Computed values

1. Ga3NPSb (P3m1), +2.25% shear deformation between [0001] and [11-20]: r²SCAN (remark: without LO-TO splitting) highest phonon wavenumber at q = 0 (without LO–TO splitting) 579 1/cm
2. WHfVO6 (P312): PET-OMat-S (machine-learned potential) (remark: not the ground state; without LO-TO splitting) highest phonon wavenumber at q = 0 (without LO–TO splitting) 760 1/cm
3. HfTiWC2 (R3m): SevenNet-0 (machine-learned potential) (remark: without LO-TO splitting) highest phonon wavenumber at q = 0 (without LO–TO splitting) 572 1/cm
4. Nb (columbium) (Fddd): EAM (force field) (remark: without LO-TO splitting) highest phonon wavenumber at q = 0 (without LO–TO splitting) 185 1/cm
5. PF3 (phosphorus(III) fluoride) (Ama2), under 2 GPa: PBEsol+D3(BJ) (remark: without LO-TO splitting) highest phonon wavenumber at q = 0 (without LO–TO splitting) 791 1/cm
6. CaCo2SiGa (I4mm), at the lattice parameters of CaCo2SiSb: r²SCAN (remark: without LO-TO splitting) highest phonon wavenumber at q = 0 (without LO–TO splitting) 395 1/cm
7. MgZr3 (I4/mmm), +1.5% biaxial strain in the (001) plane: PET-MAD-S 1.6 (machine-learned potential) (remark: without LO-TO splitting) highest phonon wavenumber at q = 0 (without LO–TO splitting) 240 1/cm
8. TiTe (Pnma): PBEsol (remark: without LO-TO splitting) highest phonon wavenumber at q = 0 (without LO–TO splitting) 259 1/cm
9. Sr2Ge (distrontium germanide) (Fm-3m): SevenNet-0 (machine-learned potential) (remark: without LO-TO splitting) highest phonon wavenumber at q = 0 (without LO–TO splitting) 96 1/cm
10. SnCd3STe3 (Pm), at the lattice parameters of SnGe3STe3: MACE-MPA-0 (machine-learned potential) (remark: without LO-TO splitting) highest phonon wavenumber at q = 0 (without LO–TO splitting) 207 1/cm
11. Ga2TeS (P-3m1), +6.75% shear deformation between [1-100] and [0001]: PET-OMat-S+D3(BJ) (machine-learned potential) (remark: without LO-TO splitting) highest phonon wavenumber at q = 0 (without LO–TO splitting) 303 1/cm
12. NiLi3 (P4/mmm): PET-OMat-S (machine-learned potential) (remark: without LO-TO splitting) highest phonon wavenumber at q = 0 (without LO–TO splitting) 377 1/cm
13. Fe7Pt (Im-3m): EAM (force field) (remark: without LO-TO splitting) highest phonon wavenumber at q = 0 (without LO–TO splitting) 328 1/cm
14. ScRh2Cu (P4/mmm): PET-OMat-S (machine-learned potential) (remark: without LO-TO splitting) highest phonon wavenumber at q = 0 (without LO–TO splitting) 233 1/cm
15. YRu2SiP (I4mm): HSE06 (remark: without LO-TO splitting) highest phonon wavenumber at q = 0 (without LO–TO splitting) 432 1/cm
16. YCuMnGe2 (I-4m2), under uniaxial strain of +0.75% in the [110] direction: HSE06 (remark: without LO-TO splitting) highest phonon wavenumber at q = 0 (without LO–TO splitting) 258 1/cm